| Compound | Symmetry | System | Theory | Remark | Result |
|---|---|---|---|---|---|
| Heusler Co2FeGe | No. 225 | (100) surface, FeGe-terminated, with 2 Co beneath and, on the other side, terminated by 2 Co, with FeGe beneath | r2SCAN | - | average surface energy of the two slab faces 2.52 J/m2; isotropic part of the mean tensile surface stress 3.6 N/m |
| P2S8Zn3 | No. 118 | Li(Zn) center, 2a (0, 0, 0) | r2SCAN with HSE06 band edges | further charges may be stable | zero-phonon transition energy for electron capture by the q = 0 defect 2.82 eV; d_FC (electron capture, initial charge state 0) 0.69 eV; mean phonon energy of the q → q − 1 electron-capture transition with q = 0 35 meV; lower limit on the Huang–Rhys factor for electron capture by a center of charge 0 19.9; configuration-coordinate crossing-point barrier for electron capture by the 0 charge state 1.62 eV; vertical emission energy for radiative electron capture by the 0 state 2.12 eV |
| N8Ti7V | No. 225 | (100) surface, Ti4N4-terminated, with Ti3VN4 beneath and, on the other side, Ti3VN4-terminated, with Ti4N4 beneath | r2SCAN | - | average surface energy of the two slab faces 1.48 J/m2; isotropic part of the mean tensile surface stress 4.1 N/m |
| O3ScY | No. 73 | Sc(i) center | HSE06 | - | emission FWHM at 300 K for hole capture in charge state +2 0.60 eV |